C10H12Br6N4O (Fdd2)
functional: DFT-HSE06
calculated minimum direct energy gap: 4.52 eV
calculated band gap in the presence of spin-orbit coupling: 4.46 eV

Fe$_7$Ir (I4/mmm, no. 139)
functional: DFT-r2SCAN
site-projected magnetic moment of Ir: 0.74 μ_B

SnTiV$_2$ (P4$_2$/mmc, no. 131), 119Sn Mössbauer spectrum
functional: DFT-r2SCAN
chemical isomer shift of tin relative to SnO$_2$ or CaSnO$_3$: 1.46 mm/s
tin quadrupole splitting Δ: 0.42 mm/s
main component V$_{zz}$ of the EFG tensor at Sn: -4.97 ×10²¹ V/m²
Sn-site field-gradient asymmetry parameter: 0.43

barium gallate (BaGa$_2$O$_4$) (Cmc2$_1$, no. 36)
functional: DFT-r2SCAN
n(Ba 5p) per atom summed over filled states: 5.9
normalized first moment of the occupied Ba 5p projected density of states about the VBM: -10.02 eV
n(Ga 4s) per atom summed over filled states: 0.5
normalized first moment of the occupied Ga 4s projected density of states about the VBM: -5.00 eV
n(Ga 4p) per atom summed over filled states: 0.8
normalized first moment of the occupied Ga 4p projected density of states about the VBM: -2.88 eV

AgF$_6$Fr$_3$ (C2/m, no. 12)
functional: DFT-r2SCAN
calculated minimum direct energy gap: 1.50 eV
calculated band gap in the presence of spin-orbit coupling: 1.43 eV

Ag$_4$CuGa$_4$ (I4/mmm, no. 139)
functional: DFT-r2SCAN
main component V$_{zz}$ of the EFG tensor at Cu: -1.36 ×10²¹ V/m²
Cu-site field-gradient asymmetry parameter: 0.00
Cu NQCC (absolute value): 7.23 MHz
frequency of the uppermost Cu NQR line: 3.61 MHz
main component V$_{zz}$ of the EFG tensor at Ag: -2.12 ×10²¹ V/m²
Ag-site field-gradient asymmetry parameter: 0.33

ZrMoSi (Pmmn)
functional: DFT-r2SCAN
nearest-neighbour Mo–Si distance: 2.57 Å
nearest-neighbour Zr–Si distance: 2.77 Å

Tl2CrV2Se6 (C2/m)
functional: DFT-r2SCAN
nearest-neighbour V–Se distance: 2.50 Å
nearest-neighbour Cr–Se distance: 2.51 Å
nearest-neighbour Tl–Se distance: 3.20 Å